Simulation summary

Calculations on the dissociation step C2(a) → 2 C(a) on HfN(100) with an outermost layer of Hf and N atoms with harmonic transition-state theory on rev-vdW-DF2 (remark: this method missed its lab check on barriers; the program warned about an electronic state) yield a log10 k_fwd (s⁻¹) at 200 °C of -18.2, a log10 k_fwd (s⁻¹) at 300 °C of -12.9, a log10 k_fwd (s⁻¹) at 400 °C of -9.1 and a common logarithm of the rate constant of the back reaction in s⁻¹ per site, at 300 °C and unit coverages of -0.8. With r2SCAN ΔSCF, we obtain for an O atom (of a hydroxyl; neighbours Ga at 1.87 Å (which has 4 O), Ga at 1.89 Å (4 O); H at 0.975 Å; 0.98 Å from the defect) at an O vacancy holding two H (charge +2; as one H on metal and a hydroxyl; the missing O was bonded to 3 Ga; nearest metals Ga at 1.8 Å, Ga at 1.9 Å, Ga at 2.4 Å, Ga at 3.1 Å and Ga at 3.5 Å) in non-crystalline Ga2O3 (remark: a learned potential made the glass; without the cell's charged background, about 0.2 eV higher per unit of positive charge) an O 1s core-level binding energy shift relative to the O average in the defect-free film of 1.09 eV. Calculations on Si (Fd-3m) with Bi on 1.56% of the Si sites (7.7×10²⁰ cm⁻³) (periodic array of neutral dopants, at the undoped r2SCAN lattice, no spin-orbit coupling) with LAK on r2SCAN geometries (remark: not checked against measurements) yield an electron Fermi energy (EF − Ec) with the donors replaced by host atoms and their electrons compensated by jellium of 0.233 eV. Calculations on the gas-phase dissociation Pt(CO)2(NCMe)⁺ → Pt(CO)(NCMe)⁺ + CO (NCMe: acetonitrile) with ωB97M-V//ωB97X-D3(BJ) (remark: not checked against measurements; far from the other functionals) yield a dissociation energy at 0 K of 1.02 eV. With r2SCAN+rVV10, we obtain for the reaction NH2* + aniline → NHPh* + NH3 (surface group's replacement) on AlN (10-10) facet with one Al–NH2 bond per top Al and one N–H bond per top N (0.93 nm² supercell) (remark: so low a frequency is only rough) a saddle-point imaginary-mode frequency (lower bound) of 94 1/cm. With transition-state theory on r2SCAN+rVV10, we obtain for the reaction [C2H5O]* + HfCl4 → Cl* + [C2H5O]HfCl3 at a full inhibitor layer of ethanol (bound by EtOH → C2H5O* + ½ H2; 6.7 per nm²), less one molecule per cell, on clean (100) surface of TiN (A = 1.78 nm², P = 10 Pa) (remark: not checked against measurements; from a constrained structure, not a true saddle; in the adsorbed product the ligand only bridges to the surface; the constraint may raise the top; the products lie above the transition state; with estimated vibrations) a log10(net TOF / s⁻¹) at 150 °C, without competing reactions of 2.9, a log10(net TOF / s⁻¹) at 250 °C, without competing reactions of 2.4 and a log10(net TOF / s⁻¹) at 350 °C, without competing reactions of 2.0. With r2SCAN, we obtain for the exchange of a solute Rh atom with a neighboring Mo vacancy in molybdenum (Im-3m, No. 229) (hop length 2.73 Å, hop vector (0.5, 0.5, 0.5) in units of the lattice vectors a, b, c) (remark: not checked against measurements) a migration barrier of 0.97 eV. Calculations on the Al adatom on La-terminated C15 Al2La(331) (ideal cut, lowest-energy termination) with RPBE (remark: the same calculation in r2SCAN missed its lab check on pure metals' adatoms; a lower path may exist; this ideal face wouldn't be stable in equilibrium) yield a diffusion barrier Em perpendicular to [-110] of 1.91 eV.